First-principles data

## wurtzite AlN [P63mc], N on Al's site, charge +3, spin 1/2, about Cs symmetry, nucleus: Al with 4 N at 1.88 to 1.91 Å, 4.77 Å from the atom with the most spin, mean of 2 alike
r²SCAN on HSE06 geometries results
remark: the isotropic part lacks core polarization
isotropic ²⁷Al HFCC: 1.39 MHz
²⁷Al anisotropic hyperfine constant b (A∥ = a + 2b): 0.22 MHz

## alpha-alumina [R-3c], carbon at the aluminum position, charge +2, spin 1/2, about C1 symmetry, nucleus: Al with 6 O at 1.86 to 2.02 Å, 2.02 Å from the atom with the most spin
PBEsol on HSE06 geometries results
remark: the isotropic part lacks core polarization
isotropic ²⁷Al HFCC: -11.0 MHz
²⁷Al anisotropic hyperfine constant b (A∥ = a + 2b): 0.49 MHz